DFT results

TiNb2Ru6Al3 in I4/mmm was studied in DFT-PBEsol, where its D(E) averaged from about 0.4 eV below to about 0.4 eV above E_F equals 0.491 states/eV per atom.

Within DFT-r2SCAN, a neutral Cu vacancy defect (Vac_Cu) (next to 8 Al, 5 Cu and 1 Ni) in tetragonal Ir2Ni3Cu3Al8 in P4mm (supercell of 32 atoms) (remark: doubtful: the result may have an error that comes from the set-up or the analysis) is found to have an average outward displacement of the defect's nearest neighbors of -0.039 Å.

A Ni atom occupying a Zn lattice site (Ni_Zn) (site 2 of 3) in monoclinic Y6Zn5Sn in C2/m (1 in every 10 substituted) was studied in DFT-HSE06, where its D(E) averaged from about 0.4 eV below to about 0.4 eV above E_F equals 0.525 states/eV per atom.

Within DFT (LDA), chalcopyrite BeGeN2(110) surface (d_slab = 8.9 Å) is found to have a VBM depth below vacuum of 6.24 eV.

Within OFR2, monoclinic Ca3Ir2B in C2/c is found to have a D(E) averaged from about 0.4 eV below to about 0.4 eV above E_F of 0.453 states/eV per atom.

orthorhombic Ti5GeSi2 in Ama2 was studied in optB88-vdW, where its D(E) averaged from about 0.4 eV below to about 0.4 eV above E_F equals 0.721 states/eV per atom.

Within DFT-r2SCAN, tetragonal Ta4WRu(110) surface in P4/mmm (d_slab = 9.0 Å) is found to have a specific surface energy of 2.92 J/m^2.

A Mo atom occupying a W lattice site (Mo_W) (site 1 of 3) in orthorhombic VW3N4 in Pmm2 (1 in every 12 substituted) was studied in DFT-HSE06 (remark: doubtful: the cell isn't fully relaxed), where its D(E) averaged from about 0.4 eV below to about 0.4 eV above E_F equals 0.407 states/eV per atom.

Within DFT-PBEsol, tetragonal Ta2NbRu2Cu(110) surface in P4mm (d_slab = 8.5 Å) is found to have an electron work function of 4.48 eV.

Within r²SCAN+D3(BJ), a neutral H vacancy defect (Vac_H) in rhombohedral ScHCl in R-3m (24-atom host supercell, chemical potentials taken from the elemental phases) is found to have an E_form of 1.06 eV.

The (110) surface of Ti2Nb2CN3 in P4mm (8.7 Å film) was studied in DFT-PBEsol, where its specific surface energy equals 1.47 J/m^2.

A Sc atom occupying a Ti lattice site (Sc_Ti) in L12 TiPd3 (1 in every 8 substituted) was studied in DFT-HSE06, where its ΔE_sub equals -1.61 eV.

Within DFT-PBEsol, beta-dinickel diphosphate(110) surface (d_slab = 14.9 Å) (remark: not the ground state) is found to have a specific surface energy of 0.48 J/m^2.

Within MS0, an Al atom occupying a Mg lattice site (Al_Mg) (site 2 of 3) in monoclinic Ba2Mg3Si4 in C2/m (8.33% Al-doped) is found to have a D(E) averaged from about 0.4 eV below to about 0.4 eV above E_F of 0.256 states/eV per atom.

monoclinic TiMoSi4 in C2/m was studied in rev-vdW-DF2, where its D(E) averaged from about 0.4 eV below to about 0.4 eV above E_F equals 0.464 states/eV per atom.

tetragonal SrCaSi4(100) surface in I-4m2 (d_slab = 8.6 Å) was studied in r²SCAN+SOC, where its D(E) averaged from about 0.2 eV below to about 0.2 eV above E_F equals 0.326 states/eV per atom.

Within DFT-r2SCAN, a neutral Zn vacancy defect (Vac_Zn) (site 4 of 4) in monoclinic HgZn2Te3 in Pm (24-atom host supercell, chemical potentials taken from the elemental phases) is found to have an E_form of 2.34 eV.

Ge substituting for Al in ZnInAlTe4 in I-4 (1 in 5) was studied in DFT (LDA), where its computed largest E_g near the Fermi energy equals 0.688 eV and its computed E_LUMO − E_HOMO equals 0.021 eV.

A (10-10)-oriented slab of Li3LaAs2 (t ≈ 11 Å, outermost Li atoms replaced with Na) was studied in DFT-PBEsol, where its electron affinity χ equals 2.91 eV.

Within DFT-HSE06, Rb2GeClI3 in Immm is found to have a directional harmonic mean hole mass ⟨1/m_h*⟩⁻¹ of 0.167 m₀.

trigonal ScInN2 in P3m1 was studied in MACE-MPA-0 (machine-learned potential), where its ΔE_f equals -0.84 eV atom⁻¹.

Within DFT-PBEsol, tetragonal CuZn8(100) surface in I4/mmm (d_slab = 8.0 Å) is found to have a specific surface energy of 1.04 J/m^2.

Within PET-OMat-S (machine-learned potential), a Ta atom occupying an In lattice site (Ta_In) in chalcopyrite copper indium ditelluride (1 in every 8 substituted) is found to have a ΔE_sub of 2.11 eV.

orthorhombic Zr2PtSi2Ge(100) surface in Pmn21 (d_slab = 8.1 Å) was studied in DFT-r2SCAN, where its specific surface energy equals 1.59 J/m^2.

Within HISS, hexagonal Zr2NiZn3(10-10) surface in P63/mmc (d_slab = 8.8 Å) is found to have a total magnetic moment per atom of 0.40 μB per atom.

orthorhombic BaMgH4(110) surface in Cmcm (d_slab = 7.9 Å) was studied in HISS, where its computed lowest direct bandgap equals 3.561 eV.

tetragonal Ca2Au2Zn in P4/mbm was studied in PET-MAD-S 1.6 (machine-learned potential), where its average volume per atom equals 23.4 Å3/atom.

orthorhombic Sr2GdO4(100) surface in Pbam (d_slab = 12.2 Å) was studied in DFT-PBEsol, where its electron work function equals 5.10 eV.

Within DFT (LDA), Bi substituting for V in Sr3HfV2O9 in P-3m1 (1 in 4) is found to have a D(E) averaged from about 0.4 eV below to about 0.4 eV above E_F of 0.214 states/eV per atom, a near-E_F spin polarization of 8.58 %, a total magnetic moment per cell of 0.997 μB and a max. atomic spin moment m_s of 0.454 μB.

Within DFT-r2SCAN, a neutral F vacancy defect (Vac_F) in cubic Cs2CaMnF6 in Fm-3m (supercell of 30 atoms) is found to have a total magnetic moment per cell of 14 μB and a max. atomic spin moment m_s of 4.453 μB.

Within r²SCAN+D3(BJ)+SOC, monoclinic BaPtAuBiSb(010) surface in P21/m (d_slab = 4.8 Å) (remark: doubtful: it includes the strain energy of another functional's geometry) is found to have a specific surface energy of 0.72 J/m^2.

Neutral antisite Ge on the Cu sublattice (Ge_Cu) (5-fold site) in tetragonal La2PdCu3Ge4 in P-4m2 (30-atom host supercell, chemical potentials taken from the elemental phases) was studied in DFT-r2SCAN, where its E_form equals 0.56 eV.